First-principles data

compound  symmetry  case  theory  remark  result
the gas-phase reaction Al(N(CH3)2)(C2H5)2 → Al(N(CH3)2)(C2H5) + C2H5  -  -  a collision-limit estimate on r²SCAN-D4//PBE0-D3(BJ) with Lindemann falloff  not checked against measurements  common logarithm of an upper bound to k in s⁻¹ at 300 °C, N₂ bath gas at 100 Pa -6.8
the gas-phase ion-pair formation e⁻ + Al(NMe2)2 → Al(NMe2)⁺ + NMe2⁻ + e⁻  -  -  B2GP-PLYP-D3(BJ)//ωB97X-D3(BJ)  not checked against measurements  minimum energy thermochemically required for the reaction at 0 K 9.34 eV
zinc-blende SiGe  -  (B_Ge + V_Si) complex, chemically ordered alloy, total spin moment of 1 μ_B in the 0 charge state and 2 μ_B in the -1 charge state  r²SCAN  the spin is unsure; from an extrapolated curve; such barriers missed their lab check, and real ones can be far lower  classical barrier to electron trapping by the defect in charge state 0, from configuration-coordinate curves 0.48 eV
AsGaIn≡As• defect near the interface of Al₂O₃ on As-ended In₀.₅Ga₀.₅As(001)  -  0.9 Å deep in In₀.₅Ga₀.₅As, interface 1, top As-terminated In₀.₅Ga₀.₅As(001)/Al₂O₃ interface  HSE  one site in one model; the carrier is trapped on other atoms nearby; this method missed its lab check  isotropic hyperfine coupling constant A_iso of the 75As nucleus with the most spin density, charge state 0 186.4 MHz
aluminum on Ni sites in the NiAl(110) / Ta-terminated WC-type TaN(0001) coincidence interface  -  1 antisite/1.51 nm², 13:20 surface-cell match, twist angle 16.1°, strain in TaN of 1.5% and -0.6%  GGA-PBEsol  not checked against measurements; an idealized interface, with no sites tried inside the TaN  energy of the solute at its most stable segregation site minus that on a substitutional site in bulk NiAl -0.96 eV
gas-phase oxygen transfer Ir(MeCp) + N2O → IrO(MeCp) + N2  -  -  collision theory for hard spheres 5 Å across  not checked against measurements; no saddle was found, and the real rate may be far lower; needs a change of spin, so may be far slower  common logarithm of an upper bound on the second-order rate constant in cm³/molecule/s (100 °C, singlet reaction path, infinite-pressure limit) -9.4; common logarithm of an upper bound on the second-order rate constant in cm³/molecule/s (200 °C, singlet reaction path, infinite-pressure limit) -9.4; common logarithm of an upper bound on the second-order rate constant in cm³/molecule/s (300 °C, singlet reaction path, infinite-pressure limit) -9.4; common logarithm of an upper bound on the second-order rate constant in cm³/molecule/s (400 °C, singlet reaction path, infinite-pressure limit) -9.3
the reaction BHI2* → BHI* + I* on Mo(321)  -  -  r²SCAN+rVV10//rev-vdW-DF2  not checked against measurements  reaction energy for separately adsorbed reactants and products -3.48 eV
lone Al adatom on the bare (001) facet of tetragonal W₂N (isotypic with β-Mo₂N)  -  -  RPBE  the same calculation in r2SCAN+rVV10 missed its lab check on metal adatoms; the surface is metastable, as it has a lower form  Ead, free-atom reference (negative for exothermic adsorption) -3.631 eV
vacuum-separated Hf₀.₅Zr₀.₅O₂ (010) slab containing 4 cation planes and constructed from the non-centrosymmetric orthorhombic structure (space group Pca2_1)  -  polar axis c, Hf and Zr in alternate planes, in-plane lattice relaxed, with areas as cut, bare  r²SCAN+rVV10  not checked against measurements  γ_surf (mean of both faces) 2.15 J m⁻²; relative energy ΔE referenced to monoclinic P21/c bulk 931.6 meV per cation; parent bulk phase energy with the monoclinic (P21/c) bulk set to zero 38.7 meV per cation; vacuum-level difference ΔE_vac between the two sides (absolute value) 0.00 eV
alpha-quartz SiO₂  -  N_O center, charge +1, spin 1, about C1 symmetry, nucleus: Si with 3 O at 1.58 to 1.59 Å and 1 N at 1.80 Å, 1.8 Å from the atom with the most spin  r²SCAN on HSE06 geometries  HSE06, which gave the structure, may spread the hole too far  net spin within the atom's Voronoi cell -0.011 electrons
InGaZnO₄ in a low-density amorphous state at 5.53 g/cm³  -  In atom (bonded to 5 O; 3.92 Å from the defect) at an O vacancy holding one H (charge +1; as H on metal; the missing O was bonded to 1 Ga and 3 Zn; nearest metals Ga at 1.9 Å, Zn at 2.1 Å, Zn at 2.7 Å, Zn at 3.3 Å and Zn at 3.4 Å)  HSE06 on r²SCAN geometries  such values missed their lab check, which had only other elements; a learned potential made the glass  ¹¹⁵In nuclear quadrupole coupling constant (C_Q) 341 MHz
MnP-type NiSi  Pnma  (111) top surface, current along [1-10], single crystal with fully diffuse surfaces  r²SCAN + a Boltzmann size-effect model  not checked against measurements; its bulk resistivity comes from a calculation that missed its lab check  electrical resistivity as a 5 nm thin film at 295 K 20.8 μΩ-cm; electrical resistivity as a 10 nm thin film at 295 K 14.7 μΩ-cm; electrical resistivity as a 20 nm thin film at 295 K 11.6 μΩ-cm